Simulation summary

orthorhombic BaSr3O8 (space group Immm) by SOGGA (remark: doubtful: it includes the strain energy of another functional's geometry) -> energy of mixing from BaO2 and SrO2 in the I4/mmm structure 13.12 meV/atom
orthorhombic BaSrO4 (space group Cmmm) by RPA@r2SCAN -> energy of mixing from BaO2 and SrO2 in the I4/mmm structure 35.01 meV/atom
orthorhombic Ba3SrO8 (space group Immm) by r2SCAN+D3(BJ) (remark: doubtful: the cell and its end members may not have kept one structure) -> energy of mixing from BaO2 and SrO2 in the I4/mmm structure 14.59 meV/atom